| Formula | Symmetry | Method | Result |
|---|---|---|---|
| HgCa2NSb | P4/mmm | HSE06 | stiffness matrix element C33 106.6 GPa; stiffness matrix element C44 44.39 GPa; ν (Hill average) 0.263; vL (polycrystal) 4.243 km s⁻¹; transverse acoustic velocity vT in polycrystalline form 2.406 km s⁻¹; Debye temperature (elastic) 285.2 K |
| Ni3Ru3MoTi | P4mm | HSE06 | density of electronic states g(E) within roughly 0.2 eV on either side of the Fermi level 0.527 states/eV per atom |